Calculated properties

When WTiO4 (I-4m2) is calculated with LDA, the a is 3.881 Å, the unit cell dimension c is 8.438 Å, the density is 7.728 g/cc, the mean NN distance is 1.941 Å and the minimum nearest-neighbour distance is 1.941 Å.
When a neutral As vacancy (site 3 of 6) in trigonal AlAs6Ga5 (P3m1) (48-atom cell) is calculated with PBEsol (remark: doubtful), the total spin moment per cell is 0.331 μB and the maximum local spin moment is 0.028 μB.
When the wurtzite CdSe(10-10) surface (P6_3mc) (3.7 Å film) is calculated with PBEsol, the mean NN distance is 2.560 Å, the separation of the film's two opposite outermost atomic planes is 1.893 Å and the minimum nearest-neighbour distance is 2.560 Å.
When the tetragonal FeNi2(100) surface (I4/mmm) (5.0 Å film) is calculated with PBE, the mean NN distance is 2.417 Å, the separation of the film's two opposite outermost atomic planes is 3.579 Å and the minimum nearest-neighbour distance is 2.392 Å.